Formula & Space group & Case & Functional & Result & expt. \\
\hline
Be$_{13}$Si$_3$B$_6$C$_2$ & I$\bar{4}$3m, No. 217 & - & DFT-r2SCAN & crystal density 2.48 g/cm³; energy relative to competing phases 30 meV/atom; cohesion energy 4.91 eV/atom & - \\
GdIn3O6 & Pc & - & DFT-r2SCAN & crystal density 7.60 g/cm³; energy relative to competing phases 34 meV/atom; cohesion energy 5.11 eV/atom & - \\
Ni$_3$Fe$_6$TeO$_{15}$ & R32, No. 155 & - & r2SCAN+U & crystal density 5.68 g/cm³; energy relative to competing phases 19 meV/atom & - \\
RuIrSe$_4$ (ruthenium iridium selenide) & P2$_1$/c, No. 14 & - & r2SCAN+rVV10 & crystal density 9.46 g/cm³; energy relative to competing phases 57 meV/atom; cohesion energy 4.61 eV/atom; total density of states (TDOS) at E$_F$ 0.68 per eV per atom & - \\
intermetallic CrIr & P$\bar{6}$m2, No. 187 & - & DFT-r2SCAN & crystal density 14.76 g/cm³; energy relative to competing phases 108 meV/atom; cohesion energy 5.45 eV/atom; total density of states (TDOS) at E$_F$ 0.78 per eV per atom & - \\
CaPtOF2 & Ama2 & - & DFT-r2SCAN & crystal density 6.96 g/cm³; energy relative to competing phases 310 meV/atom; cohesion energy 4.91 eV/atom & - \\
CuNiFeSnO$_5$ & Pmn2$_1$, No. 31 & - & r2SCAN+U & crystal density 5.94 g/cm³; energy relative to competing phases 53 meV/atom & - \\
intermetallic Sc$_2$RuZn & P4/mmm, No. 123 & - & r2SCAN+rVV10 & crystal density 6.16 g/cm³; cohesion energy 4.76 eV/atom; total density of states (TDOS) at E$_F$ 0.567 per eV per atom & - \\
YPSe$_3$ & P$\bar{1}$, No. 2 & - & r2SCAN+rVV10 & crystal density 4.76 g/cm³; energy relative to competing phases 82 meV/atom; cohesion energy 4.27 eV/atom & - \\
Re$_3$C (rhenium carbide) & Pnma, No. 62 & no spin & DFT-r2SCAN & crystal density 19.36 g/cm³; cohesion energy 7.35 eV/atom; total density of states (TDOS) at E$_F$ 0.589 per eV per atom & - \\
ordered Hf$_{0.5}$Ti$_{0.5}$S$_3$ & P$\bar{1}$, No. 2 & - & r2SCAN+rVV10 & crystal density 4.45 g/cm³; energy relative to competing phases 8 meV/atom; cohesion energy 5.02 eV/atom & - \\
BaTi$_2$PdAs$_4$ (barium titanium palladium arsenide) & P$\bar{1}$, No. 2 & - & DFT-r2SCAN & crystal density 6.23 g/cm³; energy relative to competing phases 46 meV/atom; total density of states (TDOS) at E$_F$ 0.43 per eV per atom & - \\
YAgTa$_2$Te$_6$ (yttrium silver tantalum telluride) & P$\bar{1}$, No. 2 & - & r2SCAN+rVV10 & crystal density 7.76 g/cm³; energy relative to competing phases 46 meV/atom; cohesion energy 4.57 eV/atom; total density of states (TDOS) at E$_F$ 0.38 per eV per atom & - \\
Rb$_2$CuFeCl$_6$ (rubidium copper iron chloride) & Fm$\bar{3}$m, No. 225 & - & r2SCAN+U+rVV10 & crystal density 3.57 g/cm³; energy relative to competing phases 26 meV/atom & - \\
K$_2$MgGeTe$_4$ & I$\bar{4}$2m, No. 121 & - & DFT-r2SCAN & crystal density 4.23 g/cm³; energy relative to competing phases -15 meV/atom; cohesion energy 2.91 eV/atom & - \\
Mn3O4 & I41/amd & - & r2SCAN+U & crystal density 4.80 g/cm³; energy relative to competing phases -57 meV/atom & density = 4.7 g/cm³ (hausmannite, printed as specific gravity) \\
intermetallic Ti$_2$Mn$_3$Al & P6$_3$/mmc, No. 194 & - & DFT-PBEsol & crystal density 6.21 g/cm³; energy relative to competing phases 9 meV/atom; total density of states (TDOS) at E$_F$ 0.70 per eV per atom & - \\
MgV$_2$Se$_4$ (magnesium vanadium selenide) & Pmc2$_1$, No. 26 & - & r2SCAN+rVV10 & crystal density 5.17 g/cm³; energy relative to competing phases 94 meV/atom; cohesion energy 4.26 eV/atom & - \\
Ti4Co6Rh2In3Ge & R-3m & - & DFT-r2SCAN & crystal density 8.44 g/cm³; energy relative to competing phases 136 meV/atom; cohesion energy 4.63 eV/atom; total density of states (TDOS) at E$_F$ 0.50 per eV per atom & - \\
AuScTe$_3$ (gold scandium telluride) & R$\bar{3}$m, No. 166 & - & r2SCAN+rVV10 & crystal density 7.11 g/cm³; energy relative to competing phases 114 meV/atom; cohesion energy 3.75 eV/atom; total density of states (TDOS) at E$_F$ 0.21 per eV per atom & - \\
TiCoNi$_2$Sb$_4$ (titanium cobalt nickel antimonide) & R$\bar{3}$m, No. 166 & - & r2SCAN+rVV10 & crystal density 7.74 g/cm³; energy relative to competing phases 72 meV/atom; cohesion energy 4.19 eV/atom; total density of states (TDOS) at E$_F$ 0.30 per eV per atom & - \\
CsAg(NO$_3$)F & P$\bar{6}$m2, No. 187 & - & DFT-r2SCAN & crystal density 4.31 g/cm³; energy relative to competing phases 42 meV/atom; cohesion energy 3.59 eV/atom & - \\
InAlNbTe$_5$ (indium aluminum niobium telluride) & P2$_1$, No. 4 & - & r2SCAN+rVV10 & crystal density 5.46 g/cm³; energy relative to competing phases 23 meV/atom; cohesion energy 3.69 eV/atom; total density of states (TDOS) at E$_F$ 0.11 per eV per atom & - \\
InMoO (indium molybdenum oxide) & P$\bar{3}$, No. 147 & - & DFT-r2SCAN & crystal density 7.20 g/cm³; energy relative to competing phases 87 meV/atom; cohesion energy 4.62 eV/atom; total density of states (TDOS) at E$_F$ 0.22 per eV per atom & - \\
MnFe$_3$Rh$_4$O$_{12}$ (manganese iron rhodium oxide) & P$\bar{6}$m2, No. 187 & - & r2SCAN+U & crystal density 6.39 g/cm³; energy relative to competing phases 53 meV/atom & - \\
GeMoO$_4$ & P$\bar{1}$, No. 2 & - & DFT-r2SCAN & crystal density 6.40 g/cm³; energy relative to competing phases 41 meV/atom & - \\
Na$_4$Fe$_3$AlO$_8$ (sodium iron aluminum oxide) & P1, No. 1 & - & r2SCAN+U & crystal density 3.24 g/cm³; energy relative to competing phases 14 meV/atom & - \\
ScFe & I4/mcm & - & DFT-PBEsol & crystal density 5.28 g/cm³; energy relative to competing phases 183 meV/atom; total density of states (TDOS) at E$_F$ 0.89 per eV per atom & - \\
Bi2SnO4 & P-1 & - & r2SCAN+rVV10 & crystal density 8.22 g/cm³; energy relative to competing phases 72 meV/atom; cohesion energy 4.28 eV/atom & - \\
Cs$_2$SrCdI$_6$ (cesium strontium cadmium iodide) & I4/m, No. 87 & - & r2SCAN+rVV10 & crystal density 4.53 g/cm³; energy relative to competing phases 33 meV/atom; cohesion energy 2.86 eV/atom & - \\
Hf$_2$PNS & P2$_1$/m, No. 11 & - & r2SCAN+rVV10 & crystal density 8.28 g/cm³; energy relative to competing phases 105 meV/atom; cohesion energy 6.61 eV/atom; total density of states (TDOS) at E$_F$ 0.08 per eV per atom & - \\
Zn$_2$Ru$_2$O$_5$ (zinc ruthenium oxide) & P1, No. 1 & - & DFT-r2SCAN & crystal density 6.72 g/cm³; energy relative to competing phases 90 meV/atom; cohesion energy 4.54 eV/atom; total density of states (TDOS) at E$_F$ 0.25 per eV per atom & - \\